According to DFT-HSE06, Nb on the Zr site complexed with Si on the Zr site in monoclinic zirconium oxide (No. 14) (charge -1, spin 1, about C1 symmetry, nucleus: O with 3 Zr at 2.13 to 2.25 Å and 1 Nb at 2.21 Å, 2.21 Å from the atom with the most spin) has a principal ¹⁷O hyperfine value (smallest in size) of -1.06 MHz, a principal ¹⁷O hyperfine value (middle in size) of 1.60 MHz, a principal ¹⁷O hyperfine value (largest in size) of 4.70 MHz and a core-polarization part of the isotropic ¹⁷O hyperfine coupling of 0.82 MHz.

According to DFT-HSE06, interstitial Au in α-Al2O3 (R-3c) (charge 0, spin 1/2, about C1 symmetry, nucleus: O with 3 Al at 1.82 to 1.99 Å and 1 Au at 2.13 Å, 2.13 Å from the atom with the most spin) (remark: this charge is never the stable one) has a principal ¹⁷O hyperfine value (smallest in size) of -87.1 MHz, a principal ¹⁷O hyperfine value (middle in size) of -87.3 MHz, a principal ¹⁷O hyperfine value (largest in size) of -156 MHz and a core-polarization part of the isotropic ¹⁷O hyperfine coupling of 17.8 MHz.

At the DFT-HSE06 level, Cl on the O site complexed with Mg on the Ga site in beta-gallia (charge +1, spin 1/2, on the O site with 3 Ga at a mean 1.91 Å and the Ga site with 6 O at a mean 2.00 Å, about C1 symmetry, nucleus: O with 3 Ga at 1.85 to 1.93 Å, 2.74 Å from the atom with the most spin) shows a principal ¹⁷O hyperfine value (smallest in size) of 0.77 MHz, a principal ¹⁷O hyperfine value (middle in size) of 0.94 MHz, a principal ¹⁷O hyperfine value (largest in size) of -17.5 MHz and a core-polarization part of the isotropic ¹⁷O hyperfine coupling of 4.83 MHz.

According to DFT-HSE06, W on the Hf site in polar orthorhombic hafnium dioxide (No. 29) (charge 0, spin 1, about C1 symmetry, nucleus: O with 1 W at 2.04 Å and 2 Hf at 2.13 to 2.14 Å, 2.04 Å from the atom with the most spin) (remark: the electron may be partly the host's own) has a principal ¹⁷O hyperfine value (smallest in size) of 0.77 MHz, a principal ¹⁷O hyperfine value (middle in size) of -1.82 MHz, a principal ¹⁷O hyperfine value (largest in size) of 6.89 MHz and a core-polarization part of the isotropic ¹⁷O hyperfine coupling of 2.00 MHz.

According to DFT-HSE06, Li on Mg's site next to Na on Mg's site in MgO (Fm-3m) (charge -1, spin 1/2, about Cs symmetry, nucleus: O with 5 Mg at 2.07 to 2.10 Å and 1 Li at 2.14 Å, 3.07 Å from the atom with the most spin, mean of 2 alike) (remark: HSE06, which gave the structure, may spread the hole too far) has a principal ¹⁷O hyperfine value (smallest in size) of 2.06 MHz, a principal ¹⁷O hyperfine value (middle in size) of 2.09 MHz, a principal ¹⁷O hyperfine value (largest in size) of -9.07 MHz and a core-polarization part of the isotropic ¹⁷O hyperfine coupling of 2.94 MHz.

According to DFT-HSE06, Al on the Hf site complexed with Ti on the Hf site in ordered Hf0.5Zr0.5O2 (No. 7) (polar orthorhombic phase, Hf and Zr in alternate (001) planes, charge -2, spin 1/2, about C1 symmetry, nucleus: O with 1 Ti at 1.98 Å and 2 Zr at 2.04 to 2.16 Å, 1.98 Å from the atom with the most spin) has a principal ¹⁷O hyperfine value (smallest in size) of 2.41 MHz, a principal ¹⁷O hyperfine value (middle in size) of 4.43 MHz, a principal ¹⁷O hyperfine value (largest in size) of 4.46 MHz and a core-polarization part of the isotropic ¹⁷O hyperfine coupling of -1.43 MHz.

At the DFT-HSE06 level, Al on the Ge site complexed with Al on the Ge site in argutite (germanium oxide) (charge 0, spin 1, about Cs symmetry, nucleus: O with 3 Ge at 1.89 to 1.90 Å, 4.84 Å from the atom with the most spin, mean of 2 alike) shows a principal ¹⁷O hyperfine value (smallest in size) of 0.90 MHz, a principal ¹⁷O hyperfine value (middle in size) of 1.24 MHz, a principal ¹⁷O hyperfine value (largest in size) of -6.52 MHz and a core-polarization part of the isotropic ¹⁷O hyperfine coupling of 1.98 MHz.

At the DFT-HSE06 level, F on the O site complexed with S on the O site in quartz (silicon(IV) oxide) (No. 154) (charge 0, spin 1/2, about C1 symmetry, nucleus: O with 2 Si at 1.62 to 1.64 Å, 1.64 Å from the atom with the most spin) (remark: this charge is never the stable one) shows a principal ¹⁷O hyperfine value (smallest in size) of -24.4 MHz, a principal ¹⁷O hyperfine value (middle in size) of -25.4 MHz, a principal ¹⁷O hyperfine value (largest in size) of -56.8 MHz and a core-polarization part of the isotropic ¹⁷O hyperfine coupling of 7.97 MHz.

At the DFT-HSE06 level, Fe on the Y site in C-type yttrium(III) oxide (charge -2, spin 3/2, on the Y site with 6 O at a mean 2.28 Å, about C1 symmetry, nucleus: O with 4 Y at 2.22 to 2.29 Å, 3.72 Å from the atom with the most spin) shows a principal ¹⁷O hyperfine value (smallest in size) of 3.04 MHz, a principal ¹⁷O hyperfine value (middle in size) of 3.06 MHz, a principal ¹⁷O hyperfine value (largest in size) of 5.10 MHz and a core-polarization part of the isotropic ¹⁷O hyperfine coupling of -0.60 MHz.

According to DFT-HSE06, Mo on the Ti site in antiferrodistortive strontium titanium oxide (charge +1, spin 1/2, about C1 symmetry, nucleus: O with 1 Mo at 1.96 Å, 1 Ti at 1.99 Å and 2 Sr at 2.70 to 2.72 Å, 1.96 Å from the atom with the most spin) (remark: some of the distortion may be the host's own) has a principal ¹⁷O hyperfine value (smallest in size) of 7.01 MHz, a principal ¹⁷O hyperfine value (middle in size) of 8.79 MHz, a principal ¹⁷O hyperfine value (largest in size) of -17.9 MHz and a core-polarization part of the isotropic ¹⁷O hyperfine coupling of 5.66 MHz.

According to DFT-HSE06, Cr on the La site in A-lanthanum(III) oxide (charge -1, spin 2, about C1 symmetry, nucleus: O with 3 La at 2.27 to 2.34 Å, 3.29 Å from the atom with the most spin) has a principal ¹⁷O hyperfine value (smallest in size) of -1.04 MHz, a principal ¹⁷O hyperfine value (middle in size) of -1.04 MHz, a principal ¹⁷O hyperfine value (largest in size) of -2.50 MHz and a core-polarization part of the isotropic ¹⁷O hyperfine coupling of 0.20 MHz.

At the DFT-HSE06 level, Ni on the Zn site in wurtzite zinc monoxide (charge 0, spin 1, about Cs symmetry, nucleus: O with 4 Zn at 1.97 to 1.98 Å, 3.18 Å from the atom with the most spin) (remark: rough, as it's sensitive to the k-mesh) shows a principal ¹⁷O hyperfine value (smallest in size) of 0.24 MHz, a principal ¹⁷O hyperfine value (middle in size) of 0.25 MHz, a principal ¹⁷O hyperfine value (largest in size) of -1.00 MHz and a core-polarization part of the isotropic ¹⁷O hyperfine coupling of 0.07 MHz.

At the DFT-HSE06 level, Mg on the In site complexed with Zn on the In site in c-indium sesquioxide (charge -1, spin 1/2, on the In site with 6 O at a mean 2.18 Å and the In site with 6 O at a mean 2.19 Å, about C1 symmetry, nucleus: O with 2 In at 2.17 to 2.26 Å and 1 Mg at 2.18 Å, with the most spin) (remark: this charge is never the stable one) shows a principal ¹⁷O hyperfine value (smallest in size) of 78.3 MHz, a principal ¹⁷O hyperfine value (middle in size) of 80.1 MHz, a principal ¹⁷O hyperfine value (largest in size) of -300 MHz and a core-polarization part of the isotropic ¹⁷O hyperfine coupling of 109 MHz.